{"formula": "SrPtCl6", "sg": "R-3m, #166", "xc": "PET-OMat-S (machine-learned potential)", "remark": "doubtful: it includes the strain energy of another functional's geometry", "energy of formation [eV per atom]": -1.37}